molybdenum mononitride (P3m1, No. 156), Ir_Mo center, substituted fraction x = 1/18 / HSE06 / mean density of states in a window of roughly ±0.4 eV centred on E_F 0.378 states/eV per atom
PtY2 (Pnma, No. 62) / PBEsol / mean density of states in a window of roughly ±0.4 eV centred on E_F 0.923 states/eV per atom
Ti3NbC2N2 (Cmmm) / PBEsol / mean density of states in a window of roughly ±0.4 eV centred on E_F 0.353 states/eV per atom
Au6Si (P4/mmm, No. 123) / r2SCAN / mean density of states in a window of roughly ±0.4 eV centred on E_F 0.304 states/eV per atom
CaMg2Cu2 (P-1) / HSE06 / mean density of states in a window of roughly ±0.4 eV centred on E_F 0.402 states/eV per atom
PtTa2S6 (C2/m), P substituting for S (site 1 of 3), 1 in 18 / SOGGA / mean density of states in a window of roughly ±0.4 eV centred on E_F 0.196 states/eV per atom
Ti5In6 (Immm), neutral Ti vacancy (site 2 of 3), 33-atom cell / LDA / mean density of states in a window of roughly ±0.4 eV centred on E_F 0.888 states/eV per atom
CrW2TaN4 (P1, No. 1), neutral V_W center (site 2 of 2), 32-atom simulation cell / AM05 / mean density of states in a window of roughly ±0.4 eV centred on E_F 0.345 states/eV per atom / spin polarization near E_F -1.25 % / total spin magnetic moment of the cell 0.932 Bohr magnetons / maximum spin magnetic moment on a single atom 2.360 Bohr magnetons
ZnIr2Cr (P4/mmm, No. 123) / PBEsol / mean density of states in a window of roughly ±0.4 eV centred on E_F 0.723 states/eV per atom
Mg15Sb (P-6m2, No. 187) / r²SCAN+rVV10 / mean density of states in a window of roughly ±0.4 eV centred on E_F 0.374 states/eV per atom
Mn3Fe3Co2Ni4 (P4mm), Pt substituting for Ni (site 1 of 4), 12.5% Pt / AM05 / mean density of states in a window of roughly ±0.4 eV centred on E_F 1.242 states/eV per atom / spin polarization near E_F 10.29 % / total spin magnetic moment of the cell 24.03 Bohr magnetons / maximum spin magnetic moment on a single atom 2.520 Bohr magnetons
Ni14MnV (P4/mmm, No. 123) / r2SCAN (remark: doubtful) / mean density of states in a window of roughly ±0.4 eV centred on E_F 1.012 states/eV per atom / spin polarization near E_F -58.69 % / maximum spin magnetic moment on a single atom 3.659 Bohr magnetons